Relaxed structures from a DFT study of these cases:
- MoO2Cl2 adsorbed on a full inhibitor layer of butanethiol (bound by BuSH → C4H9S* + ½ H2; 7.0 per nm²) on bare Rh(111)
- the reaction MoO2Cl2 → MoO2Cl* + Cl* at a full inhibitor layer of butanethiol (bound by BuSH → C4H9S* + ½ H2; 7.0 per nm²) on bare Rh(111)
- the reaction [C4H9S]* + MoO2Cl2 → Cl* + [C4H9S]MoO2Cl at a full inhibitor layer of butanethiol (bound by BuSH → C4H9S* + ½ H2; 7.0 per nm²) on bare Rh(111)
- the reaction MoO2Cl2 → MoOCl2* + O* at a full inhibitor layer of butanethiol (bound by BuSH → C4H9S* + ½ H2; 7.0 per nm²) on bare Rh(111)
- MoO2Cl2 adsorbed on a full inhibitor layer of butanethiol (bound by BuSH → C4H9S* + ½ H2; 7.0 per nm²), less one molecule per cell, on bare Rh(111)
- the reaction MoO2Cl2 → MoOCl2* + O* at a full inhibitor layer of butanethiol (bound by BuSH → C4H9S* + ½ H2; 7.0 per nm²), less one molecule per cell, on bare Rh(111)
- the reaction MoO2Cl2 → MoO2Cl* + Cl* at a full inhibitor layer of butanethiol (bound by BuSH → C4H9S* + ½ H2; 7.0 per nm²), less one molecule per cell, on bare Rh(111)
- the reaction [C4H9S]* + MoO2Cl2 → Cl* + [C4H9S]MoO2Cl at a full inhibitor layer of butanethiol (bound by BuSH → C4H9S* + ½ H2; 7.0 per nm²), less one molecule per cell, on bare Rh(111)

They can include metastable forms and reference structures, such as a clean host or a free molecule. Learned potentials proposed many of the starting structures, and made any amorphous part.

A slab (C28Cl2H63MoO2Rh64S7, net moment 7.8 μB), relaxed in r2SCAN+rVV10 with the first 32 atoms held:
167
Lattice="10.7142 0 0 -5.3571 9.2788 0 0 0 32.5" pbc="T T F"
Rh 0 1.546 6
Rh 2.679 1.546 6
Rh 5.357 1.546 6
Rh 8.036 1.546 6
Rh -1.339 3.866 6
Rh 1.339 3.866 6
Rh 4.018 3.866 6
Rh 6.696 3.866 6
Rh -2.679 6.186 6
Rh 0 6.186 6
Rh 2.679 6.186 6
Rh 5.357 6.186 6
Rh -4.018 8.506 6
Rh -1.339 8.506 6
Rh 1.339 8.506 6
Rh 4.018 8.506 6
Rh 1.339 0.773 8.187
Rh 4.018 0.773 8.187
Rh 6.696 0.773 8.187
Rh 9.375 0.773 8.187
Rh 0 3.093 8.187
Rh 2.679 3.093 8.187
Rh 5.357 3.093 8.187
Rh 8.036 3.093 8.187
Rh -1.339 5.413 8.187
Rh 1.339 5.413 8.187
Rh 4.018 5.413 8.187
Rh 6.696 5.413 8.187
Rh -2.679 7.732 8.187
Rh 0 7.732 8.187
Rh 2.679 7.732 8.187
Rh 5.357 7.732 8.187
Rh 1.335 2.326 10.314
Rh 4.012 2.316 10.338
Rh 9.372 2.312 10.341
Rh 0.008 4.649 10.348
Rh 5.352 4.634 10.344
Rh 8.03 4.64 10.303
Rh 1.354 6.948 10.339
Rh 2.672 9.262 10.337
Rh 0.006 0.003 10.379
Rh 2.681 0.004 10.367
Rh 6.693 2.308 10.351
Rh 2.701 4.646 10.414
Rh -1.349 6.958 10.351
Rh 4.013 6.962 10.388
Rh 6.692 6.958 10.353
Rh -0.015 9.261 10.357
Rh 5.376 1.5 12.52
Rh 8.026 1.539 12.523
Rh -0.022 1.555 12.512
Rh 6.693 3.825 12.487
Rh -1.345 3.858 12.51
Rh 1.323 3.88 12.49
Rh -2.707 6.132 12.531
Rh -0.034 6.156 12.497
Rh 5.363 6.204 12.531
Rh 1.302 8.502 12.499
Rh 2.626 1.565 12.566
Rh 4.055 3.807 12.584
Rh -4.02 8.498 12.581
Rh -1.386 8.536 12.592
Rh 4.047 8.538 12.582
Rh 2.733 6.175 12.967
S 1.02 7.071 14.222
S 1.356 2.59 14.3
S -2.504 4.609 14.267
S 8.56 0.436 14.399
S 4.664 2.388 14.419
S -2.732 8.095 14.414
S 4.399 5.805 14.503
H 1.537 4.644 15.542
H -1.204 2.319 15.574
H 6.787 2.522 15.563
H 5.379 7.723 15.597
C 1.919 3.643 15.749
H 3.006 3.684 15.666
H -0.574 4.657 15.676
H -1.449 6.209 15.683
H -0.321 8.238 15.747
H 1.332 8.874 15.724
H 1.544 0.434 15.815
H 3.29 0.679 15.811
H -0.235 0.862 15.807
C 9.462 1.251 15.793
C 5.78 2.864 15.799
H 5.783 3.956 15.832
C -1.554 5.126 15.774
C 4.538 7.069 15.838
H 3.627 7.665 15.815
C 0.734 7.964 15.816
C -2.854 9.203 15.884
H 7.72 1.358 17.05
H 8.275 3.64 17.039
C -2.273 4.719 17.045
H 2.106 6.852 17.036
C 8.725 0.929 17.084
H 5.385 1.179 17.085
C 5.214 2.261 17.083
H 4.128 2.388 17.086
H 0.365 3.121 17.125
C 1.455 3.099 17.082
H 7.448 5.177 17.058
H 5.684 5.809 17.137
H 0.465 6.259 17.087
C 4.712 6.312 17.145
C 1.061 7.172 17.063
H -3.536 7.585 17.131
H -1.808 7.799 17.118
C -2.751 8.35 17.139
H 3.227 9.128 17.142
H 1.74 2.05 17.173
H 3.966 5.51 17.19
H 3.123 3.809 18.236
H 1.788 4.927 18.18
H -0.251 1.007 18.345
C 9.443 1.399 18.346
H -1.166 2.485 18.314
C 2.032 3.866 18.271
H 5.59 3.96 18.338
H -0.506 4.702 18.267
C -1.512 5.129 18.303
H -1.377 6.211 18.289
C 0.802 7.999 18.324
H -0.227 8.366 18.303
H 1.428 8.894 18.297
H 3.287 0.666 18.411
H 6.868 2.78 18.361
C 5.782 2.884 18.355
C 4.593 7.168 18.399
H 3.621 7.663 18.393
H 5.336 7.971 18.382
C -2.829 9.157 18.432
H 1.564 0.392 18.472
C 8.752 1.005 19.645
C 5.211 2.288 19.635
C 1.54 3.348 19.616
C -2.182 4.737 19.612
C 1.049 7.254 19.63
H 5.377 1.208 19.686
H 7.709 1.325 19.66
H 1.784 2.29 19.746
H 4.136 2.456 19.715
H 0.459 3.446 19.725
H 8.462 3.656 19.735
H 7.522 5.142 19.671
H 3.959 5.584 19.744
H 5.694 5.863 19.742
H 0.399 6.383 19.73
C 4.726 6.362 19.684
H 2.079 6.902 19.703
H -1.701 7.82 19.732
C -2.67 8.32 19.693
H -3.444 7.554 19.76
H 3.415 9.206 19.806
H 1.999 3.893 20.444
H 9.251 1.468 20.497
H 5.677 2.735 20.516
H -1.622 5.123 20.467
H 0.865 7.906 20.486
H 4.636 7.004 20.563
H -2.754 8.943 20.585
O -5.039 9.276 21.823
O -0.181 2.677 22.29
Cl 2.916 1.73 22.714
Mo 0.681 1.32 22.815
Cl 0.164 0.852 24.967

A slab (C28Cl2H63MoO2Rh64S7, net moment 7.3 μB), relaxed in r2SCAN+rVV10 with the first 32 atoms held:
167
Lattice="10.7142 0 0 -5.3571 9.2788 0 0 0 32.5" pbc="T T F"
Rh 0 1.546 6
Rh 2.679 1.546 6
Rh 5.357 1.546 6
Rh 8.036 1.546 6
Rh -1.339 3.866 6
Rh 1.339 3.866 6
Rh 4.018 3.866 6
Rh 6.696 3.866 6
Rh -2.679 6.186 6
Rh 0 6.186 6
Rh 2.679 6.186 6
Rh 5.357 6.186 6
Rh -4.018 8.506 6
Rh -1.339 8.506 6
Rh 1.339 8.506 6
Rh 4.018 8.506 6
Rh 1.339 0.773 8.187
Rh 4.018 0.773 8.187
Rh 6.696 0.773 8.187
Rh 9.375 0.773 8.187
Rh 0 3.093 8.187
Rh 2.679 3.093 8.187
Rh 5.357 3.093 8.187
Rh 8.036 3.093 8.187
Rh -1.339 5.413 8.187
Rh 1.339 5.413 8.187
Rh 4.018 5.413 8.187
Rh 6.696 5.413 8.187
Rh -2.679 7.732 8.187
Rh 0 7.732 8.187
Rh 2.679 7.732 8.187
Rh 5.357 7.732 8.187
Rh 1.336 2.327 10.313
Rh 4.012 2.317 10.337
Rh 6.694 2.307 10.35
Rh 9.372 2.313 10.34
Rh 5.353 4.635 10.343
Rh 8.031 4.64 10.303
Rh 0.008 4.65 10.349
Rh 1.354 6.949 10.339
Rh -1.348 6.959 10.35
Rh 2.672 9.263 10.338
Rh 0.007 0.003 10.378
Rh 2.682 0.005 10.368
Rh 2.701 4.647 10.413
Rh 4.013 6.964 10.388
Rh 6.693 6.959 10.354
Rh -0.015 9.262 10.357
Rh 5.376 1.501 12.518
Rh 8.026 1.541 12.524
Rh -0.021 1.556 12.507
Rh 6.693 3.826 12.485
Rh -1.345 3.858 12.512
Rh 1.323 3.883 12.489
Rh -2.706 6.133 12.528
Rh -0.034 6.158 12.498
Rh 5.366 6.206 12.529
Rh 1.302 8.503 12.498
Rh 2.627 1.567 12.567
Rh 4.055 3.808 12.583
Rh -4.02 8.501 12.584
Rh -1.386 8.537 12.593
Rh 4.047 8.54 12.582
Rh 2.735 6.177 12.965
S 1.021 7.075 14.224
S 1.359 2.595 14.299
S -2.5 4.617 14.269
S 8.559 0.438 14.401
S 4.669 2.389 14.419
S -2.733 8.097 14.419
S 4.402 5.808 14.499
H 1.552 4.655 15.528
H -1.203 2.323 15.573
H 6.796 2.519 15.557
H 5.377 7.73 15.593
C 1.928 3.653 15.74
H 3.015 3.687 15.659
H -0.566 4.665 15.673
H -1.438 6.218 15.678
H -0.327 8.24 15.747
H 1.324 8.884 15.724
H 1.554 0.453 15.81
H 3.301 0.68 15.812
H -0.232 0.868 15.801
C 9.465 1.255 15.792
C 5.791 2.865 15.796
H 5.798 3.957 15.827
C -1.545 5.136 15.772
C 4.539 7.073 15.834
H 3.625 7.664 15.814
C 0.729 7.972 15.817
C -2.85 9.211 15.885
H 8.28 3.656 17.04
C -2.265 4.735 17.044
H 2.106 6.868 17.037
C 8.735 0.932 17.088
H 5.392 1.182 17.083
H 7.73 1.359 17.059
C 5.228 2.265 17.082
H 4.142 2.397 17.089
C 1.46 3.117 17.074
H 0.37 3.15 17.118
H 7.458 5.196 17.054
H 5.696 5.82 17.131
H 0.468 6.266 17.088
C 4.718 6.31 17.137
C 1.06 7.182 17.064
H -3.558 7.611 17.141
H -1.827 7.797 17.128
C -2.761 8.363 17.145
H 3.24 9.131 17.147
H 1.735 2.066 17.167
H 3.983 5.499 17.173
H 3.136 3.814 18.223
H 1.813 4.946 18.164
H -0.226 1.023 18.322
C 9.464 1.406 18.342
H -1.154 2.493 18.312
C 2.045 3.883 18.26
H 5.623 3.962 18.333
H -0.501 4.714 18.269
C -1.505 5.143 18.302
H -1.366 6.225 18.288
C 0.797 8.007 18.327
H -0.234 8.37 18.305
H 1.419 8.904 18.302
H 3.306 0.674 18.407
H 6.888 2.768 18.357
C 5.804 2.884 18.352
C 4.577 7.153 18.398
H 3.601 7.639 18.385
H 5.313 7.964 18.398
C -2.828 9.183 18.43
H 1.578 0.442 18.458
C 5.229 2.297 19.635
C 1.551 3.376 19.608
C -2.178 4.755 19.611
C 1.043 7.261 19.633
C 8.801 1.003 19.653
H 5.388 1.216 19.69
H 7.763 1.334 19.7
H 4.155 2.472 19.715
H 0.47 3.474 19.714
H 8.452 3.675 19.729
H 7.53 5.173 19.672
H 3.96 5.526 19.696
C 4.7 6.331 19.673
H 0.4 6.384 19.729
H 2.075 6.916 19.712
C -2.697 8.36 19.704
H 1.796 2.32 19.752
H 5.684 5.866 19.758
H -3.492 7.615 19.779
H -1.744 7.831 19.755
H 3.45 9.2 19.797
H 2.006 3.929 20.432
H 9.326 1.449 20.499
H 5.698 2.745 20.514
H -1.613 5.129 20.468
H 0.849 7.91 20.489
H 4.553 6.949 20.56
H -2.762 8.998 20.587
O -0.118 2.837 22.278
Cl 5.514 8.889 22.54
Cl 2.987 1.912 22.714
Mo 0.768 1.708 23.175
O 0.487 1.933 24.817

A slab (C28H63Rh64S7, net moment 7.1 μB), relaxed in r2SCAN+rVV10 with the first 32 atoms held:
162
Lattice="10.7142 0 0 -5.3571 9.2788 0 0 0 27.5" pbc="T T F"
Rh 0 1.546 6
Rh 2.679 1.546 6
Rh 5.357 1.546 6
Rh 8.036 1.546 6
Rh -1.339 3.866 6
Rh 1.339 3.866 6
Rh 4.018 3.866 6
Rh 6.696 3.866 6
Rh -2.679 6.186 6
Rh 0 6.186 6
Rh 2.679 6.186 6
Rh 5.357 6.186 6
Rh -4.018 8.506 6
Rh -1.339 8.506 6
Rh 1.339 8.506 6
Rh 4.018 8.506 6
Rh 1.339 0.773 8.187
Rh 4.018 0.773 8.187
Rh 6.696 0.773 8.187
Rh 9.375 0.773 8.187
Rh 0 3.093 8.187
Rh 2.679 3.093 8.187
Rh 5.357 3.093 8.187
Rh 8.036 3.093 8.187
Rh -1.339 5.413 8.187
Rh 1.339 5.413 8.187
Rh 4.018 5.413 8.187
Rh 6.696 5.413 8.187
Rh -2.679 7.732 8.187
Rh 0 7.732 8.187
Rh 2.679 7.732 8.187
Rh 5.357 7.732 8.187
Rh -0.003 0.011 10.336
Rh 1.335 2.307 10.333
Rh 4.004 2.32 10.344
Rh 6.691 2.313 10.342
Rh 2.671 4.645 10.337
Rh -0.004 4.651 10.343
Rh 5.343 4.652 10.322
Rh 1.329 6.964 10.314
Rh 6.68 6.963 10.347
Rh 2.667 0.004 10.37
Rh -1.329 2.31 10.364
Rh -2.673 4.648 10.352
Rh -1.347 6.983 10.378
Rh 4.009 6.968 10.354
Rh -0.022 9.262 10.381
Rh 2.67 9.276 10.364
Rh 5.39 1.543 12.52
Rh 2.69 1.563 12.506
Rh 8.011 1.573 12.491
Rh 6.737 3.835 12.475
Rh -1.365 3.874 12.484
Rh 1.333 3.909 12.471
Rh 4.044 3.874 12.526
Rh -2.691 6.165 12.539
Rh -0.018 6.168 12.51
Rh 2.656 6.184 12.516
Rh -4.036 8.479 12.509
Rh 3.965 8.51 12.511
Rh 5.368 6.133 12.567
Rh 1.347 8.51 12.576
Rh -0.019 1.601 12.874
Rh -1.356 8.458 12.921
S 5.347 9.047 14.198
S 1.323 2.769 14.348
S 1.64 7.096 14.321
S 4.365 0.913 14.385
S 4.608 5.013 14.408
S -2.399 7.123 14.579
H 6.417 3.382 14.66
H -1.22 5.105 14.965
C 6.019 4.213 15.272
H 6.784 4.984 15.328
C -1.371 5.978 15.606
H 3.656 7.134 15.601
H 0.62 4.572 15.712
H -0.398 6.454 15.736
H 0.3 8.658 15.704
H 1.502 0.58 15.774
C 2.662 7.527 15.815
C 0.496 0.176 15.92
C 5.284 0.386 15.886
C 0.651 3.5 15.899
H 2.699 8.618 15.878
H 6.139 1.06 15.995
H -0.368 3.12 16.029
H -0.203 0.966 16.223
H 4.828 2.948 16.514
C 5.614 3.698 16.637
H -4.176 7.566 16.701
H -3.052 5.425 16.864
C -1.976 5.566 16.948
H 3.76 1.373 17.045
H 2.5 3.637 17.009
H 2.067 5.81 16.955
H 4.847 7.936 17.04
C 5.841 8.365 16.964
H -1.739 8.911 16.99
C 4.343 0.447 17.076
C 1.507 3.183 17.115
H 6.487 3.178 17.06
C 2.051 6.9 17.057
H 0.998 7.188 17.123
H 1.663 2.108 17.202
H -1.596 4.561 17.17
H 4.145 5.118 17.315
C 5.133 4.759 17.616
H 5.789 5.634 17.58
S 8.494 1.751 17.762
C -1.703 6.479 18.136
H -0.67 6.835 18.103
H -2.333 7.367 18.069
H 1.894 0.084 18.245
H -0.228 3.289 18.326
H 0.71 4.769 18.334
H 3.773 6.94 18.334
C 2.755 7.328 18.344
H 2.839 8.422 18.341
C -4.5 9.021 18.298
C 5.111 0.388 18.389
H 0.242 0.639 18.398
H 5.804 1.233 18.409
C 0.792 3.679 18.37
H 0.398 8.784 18.395
C 5.09 4.216 19.036
H 4.473 3.316 19.088
H 6.092 3.93 19.364
H 6.489 7.161 19.405
H -2.945 5.343 19.509
C -1.946 5.785 19.47
C -4.687 8.142 19.527
C 4.232 0.393 19.63
C 8.788 1.821 19.562
H -1.227 4.979 19.623
C 2.078 6.847 19.621
H 3.585 1.273 19.654
C 1.44 3.239 19.672
H 4.69 4.945 19.745
H 2.084 5.76 19.693
H 1.038 7.178 19.688
H 4.969 7.987 19.744
H -1.768 8.791 19.678
H 9.696 1.253 19.797
H 1.443 2.15 19.755
H 8.999 2.857 19.846
H 2.472 3.582 19.756
H 7.36 0.3 20.095
H 6.773 1.933 20.313
H -1.854 6.481 20.307
C 7.655 1.297 20.434
H -4.238 8.612 20.406
H 4.843 0.407 20.535
H 0.89 3.631 20.532
H 2.6 7.236 20.499
C 8.039 1.232 21.908
H 8.921 0.591 22.021
H 8.343 2.228 22.25
H 1.242 8.988 22.464
H 6.031 1.359 22.717
C 6.907 0.709 22.782
H 7.199 0.65 23.832

A slab (C28Cl2H63MoO2Rh64S7, net moment 8 μB), relaxed in r2SCAN+rVV10 with the first 32 atoms held:
167
Lattice="10.7142 0 0 -5.3571 9.2788 0 0 0 32.5" pbc="T T F"
Rh 0 1.546 6
Rh 2.679 1.546 6
Rh 5.357 1.546 6
Rh 8.036 1.546 6
Rh -1.339 3.866 6
Rh 1.339 3.866 6
Rh 4.018 3.866 6
Rh 6.696 3.866 6
Rh -2.679 6.186 6
Rh 0 6.186 6
Rh 2.679 6.186 6
Rh 5.357 6.186 6
Rh -4.018 8.506 6
Rh -1.339 8.506 6
Rh 1.339 8.506 6
Rh 4.018 8.506 6
Rh 1.339 0.773 8.187
Rh 4.018 0.773 8.187
Rh 6.696 0.773 8.187
Rh 9.375 0.773 8.187
Rh 0 3.093 8.187
Rh 2.679 3.093 8.187
Rh 5.357 3.093 8.187
Rh 8.036 3.093 8.187
Rh -1.339 5.413 8.187
Rh 1.339 5.413 8.187
Rh 4.018 5.413 8.187
Rh 6.696 5.413 8.187
Rh -2.679 7.732 8.187
Rh 0 7.732 8.187
Rh 2.679 7.732 8.187
Rh 5.357 7.732 8.187
Rh -0.005 0.019 10.335
Rh 4.012 2.328 10.336
Rh 6.701 2.32 10.34
Rh -2.667 4.645 10.343
Rh 5.346 4.651 10.333
Rh 1.33 6.971 10.301
Rh 4.005 6.973 10.345
Rh -0.027 9.264 10.35
Rh 8.026 0.02 10.376
Rh -1.329 2.307 10.37
Rh 1.343 2.305 10.359
Rh 0.003 4.646 10.361
Rh 2.669 4.645 10.353
Rh -1.349 6.981 10.399
Rh 6.675 6.963 10.353
Rh -2.695 9.269 10.351
Rh 2.722 1.546 12.51
Rh 5.417 1.583 12.479
Rh 6.727 3.849 12.467
Rh -1.355 3.863 12.473
Rh 1.352 3.877 12.504
Rh -2.728 6.118 12.536
Rh -0.017 6.134 12.538
Rh 2.664 6.183 12.506
Rh -4.042 8.461 12.519
Rh 1.327 8.508 12.505
Rh 3.96 8.507 12.494
Rh 8.002 1.58 12.588
Rh 4.056 3.887 12.585
Rh 5.339 6.141 12.571
Rh 0.035 1.6 12.861
Rh -1.388 8.334 12.97
S 4.16 0.932 14.121
S 1.42 7.048 14.193
S 5.287 9.042 14.18
S 1.283 2.793 14.452
S 4.432 5.172 14.46
S -2.525 7.07 14.595
Cl 7.887 1.953 14.931
H 6.488 4.02 15.048
H -1.366 5.039 14.954
C 5.835 4.732 15.558
H 6.373 5.678 15.631
C -1.481 5.922 15.586
H 2.764 8.422 15.599
H 0.466 4.618 15.735
H -0.505 6.402 15.653
C 4.305 1.453 15.848
C 1.812 7.92 15.783
C 0.063 0.265 15.937
H 5.348 1.773 15.917
H 3.649 2.327 15.867
C 0.5 3.551 15.932
H 1.05 8.699 15.856
H 1.013 0.8 15.957
H -0.52 3.166 16.005
H 9.958 0.98 16.063
H -0.825 8.832 16.834
H 2.898 0.177 16.868
C 3.95 0.471 16.944
H 4.506 3.65 16.875
C 5.433 4.217 16.939
H 7.712 5.146 16.914
H 2.669 6.307 16.904
H -4.471 7.792 16.855
H 4.489 7.848 16.892
C -1.988 5.528 16.964
H 0.929 6.394 17.023
C 1.833 7.009 16.991
C 5.389 8.461 16.986
H 2.254 3.854 17.141
H 1.643 2.212 17.192
C 1.332 3.26 17.177
H 6.2 3.499 17.257
H -1.391 4.665 17.265
H 4.388 5.881 17.818
H -2.586 7.396 17.865
C 5.262 5.26 18.03
H 6.116 5.939 18.031
H -0.885 7.039 18.018
C -1.879 6.582 18.053
C 4.23 1.134 18.298
H 5.288 1.419 18.343
H 3.667 2.071 18.34
C 1.925 7.807 18.292
H 2.841 8.405 18.293
H 1.106 8.533 18.329
H 0.973 0.509 18.38
H 9.945 0.56 18.432
H -0.4 3.043 18.434
C -5.274 9.151 18.353
C 0.561 3.566 18.458
H 0.326 4.634 18.475
H 4.253 3.951 19.438
C 5.123 4.609 19.397
C -2.107 6.004 19.442
C 3.883 0.295 19.519
H -3.069 5.494 19.516
H 2.636 6.133 19.48
C 1.875 6.917 19.526
H 6.336 7.571 19.546
H -2.509 9.223 19.485
H 5.998 3.995 19.62
H 0.903 6.424 19.613
H 4.574 7.586 19.588
C 5.46 8.223 19.557
H -0.824 8.703 19.61
C 1.297 3.203 19.738
H -1.343 5.262 19.685
H 1.525 2.135 19.784
O 8.317 2.636 19.807
H 2.236 3.75 19.831
H 5.02 5.345 20.198
H -2.078 6.787 20.202
H 4.009 0.883 20.43
H 2.031 7.497 20.436
H 5.483 8.801 20.482
H 0.689 3.441 20.614
O 6.818 0.577 21.019
Mo 7.888 1.87 21.268
H -1.992 4.638 21.904
H 6.866 6.269 21.867
H -3.331 8.755 22.019
Cl 9.758 1.255 22.439
H -1.483 7.09 22.351
S 6.763 3.374 22.6
C -2.681 4.699 22.75
C -3.33 6.073 22.811
C -2.914 8.561 23.01
C -2.3 7.169 23.077
H 3.186 0.054 23.215
H 6.621 6.086 23.595
H -2.116 4.482 23.66
H -3.724 8.671 23.734
H -1.847 7.007 24.061

A slab (C28Cl2H63MoO2Rh64S7, net moment 7 μB), relaxed in r2SCAN+rVV10 with the first 32 atoms held:
167
Lattice="10.7142 0 0 -5.3571 9.2788 0 0 0 32.5" pbc="T T F"
Rh 0 1.546 6
Rh 2.679 1.546 6
Rh 5.357 1.546 6
Rh 8.036 1.546 6
Rh -1.339 3.866 6
Rh 1.339 3.866 6
Rh 4.018 3.866 6
Rh 6.696 3.866 6
Rh -2.679 6.186 6
Rh 0 6.186 6
Rh 2.679 6.186 6
Rh 5.357 6.186 6
Rh -4.018 8.506 6
Rh -1.339 8.506 6
Rh 1.339 8.506 6
Rh 4.018 8.506 6
Rh 1.339 0.773 8.187
Rh 4.018 0.773 8.187
Rh 6.696 0.773 8.187
Rh 9.375 0.773 8.187
Rh 0 3.093 8.187
Rh 2.679 3.093 8.187
Rh 5.357 3.093 8.187
Rh 8.036 3.093 8.187
Rh -1.339 5.413 8.187
Rh 1.339 5.413 8.187
Rh 4.018 5.413 8.187
Rh 6.696 5.413 8.187
Rh -2.679 7.732 8.187
Rh 0 7.732 8.187
Rh 2.679 7.732 8.187
Rh 5.357 7.732 8.187
Rh -0.009 0.017 10.333
Rh 1.336 2.309 10.333
Rh 4.011 2.324 10.343
Rh -2.672 4.644 10.346
Rh -0.006 4.647 10.344
Rh 2.669 4.648 10.336
Rh 5.345 4.65 10.321
Rh 1.329 6.971 10.31
Rh 6.675 6.961 10.343
Rh 2.666 0.001 10.357
Rh 8.025 0.016 10.387
Rh 6.694 2.313 10.36
Rh 9.38 2.309 10.375
Rh -1.348 6.983 10.374
Rh 4.003 6.973 10.35
Rh -0.023 9.266 10.38
Rh 5.384 1.549 12.53
Rh 2.703 1.556 12.488
Rh -1.356 3.879 12.475
Rh 1.338 3.903 12.477
Rh 4.037 3.88 12.527
Rh 6.724 3.851 12.465
Rh -2.696 6.159 12.527
Rh -0.023 6.165 12.507
Rh 2.644 6.19 12.512
Rh -4.02 8.469 12.493
Rh 3.971 8.504 12.502
Rh 8.019 1.583 12.602
Rh 5.354 6.139 12.56
Rh 1.339 8.511 12.557
Rh 0.031 1.587 12.847
Rh -1.359 8.451 12.907
S 5.372 9.019 14.177
S 1.58 7.102 14.298
S 4.296 0.92 14.368
S 1.319 2.786 14.377
S 4.498 5.078 14.407
S -2.418 7.114 14.566
H 6.36 3.547 14.699
H -1.288 5.066 14.937
Cl 8.159 1.875 14.956
C 5.914 4.347 15.303
H 6.639 5.155 15.371
C -1.418 5.94 15.579
H 3.579 7.214 15.583
H 0.598 4.612 15.709
H -0.433 6.39 15.712
H 1.406 0.659 15.81
C 2.577 7.596 15.778
H 0.068 8.609 15.769
H 2.594 8.69 15.782
C 0.435 0.17 15.919
C 5.111 0.361 15.922
H -0.441 3.188 15.948
C 0.594 3.539 15.89
H 6.002 0.987 16.023
H -0.326 0.912 16.177
H 4.755 3.033 16.526
C 5.533 3.791 16.661
H -3.973 7.728 16.782
H -3.129 5.539 16.852
C -2.042 5.542 16.917
H 4.993 7.678 16.862
C 5.852 8.341 16.949
H 3.648 1.478 17.042
H 2.069 5.915 17.015
C 1.975 7.007 17.039
H -1.991 9.033 17.015
C 4.155 0.509 17.094
C 1.386 3.203 17.145
H 6.414 3.265 17.051
H 2.378 3.669 17.097
H -1.77 4.496 17.097
H 0.904 7.222 17.066
H 1.552 2.128 17.219
H 4.12 5.264 17.341
C 5.061 4.82 17.68
H 5.778 5.644 17.738
C -1.644 6.374 18.126
H -0.566 6.545 18.125
H -2.103 7.362 18.054
H -0.404 3.292 18.295
H 0.534 4.765 18.347
H 3.684 7.372 18.278
C 2.612 7.562 18.308
H 2.497 8.651 18.313
C -4.827 8.993 18.334
H 1.38 0.403 18.367
C 4.889 0.403 18.428
C 0.616 3.675 18.375
H 0.119 8.76 18.447
H 10.348 0.332 18.455
H 5.615 1.219 18.485
H 4.184 3.366 19.024
Cl 8.165 2.049 19.127
C 4.887 4.201 19.059
H 5.836 3.799 19.422
H -3.094 5.428 19.436
C -2.039 5.715 19.441
H -3.813 7.415 19.414
C 6.008 8.03 19.503
C 3.971 0.449 19.641
H 3.363 1.356 19.641
H -1.459 4.809 19.622
H 2.181 5.878 19.604
C 2.048 6.962 19.59
H 5.151 7.359 19.58
C 1.19 3.236 19.713
H 0.979 7.165 19.704
H -2.072 8.878 19.657
H 1.167 2.148 19.815
H 2.223 3.562 19.843
H 4.518 4.923 19.791
H -1.879 6.392 20.283
H -4.647 8.579 20.444
H 0.607 3.654 20.537
H 2.555 7.369 20.468
H 4.548 0.437 20.566
Mo 8.176 1.375 21.32
H 7.062 4.257 21.464
O 9.271 0.106 21.581
O 6.6 0.988 21.81
H 6.168 6.495 21.803
C 7.388 4.211 22.505
H -2.146 6.004 22.469
H -3.052 8.36 22.541
S 8.887 3.146 22.605
C 6.516 6.546 22.841
C -3.007 5.608 23.015
H 6.603 3.731 23.092
H -4.716 8.64 23.065
C -3.85 7.987 23.188
H 5.683 6.2 23.461
H -2.713 5.558 24.068
H -3.503 8.071 24.221
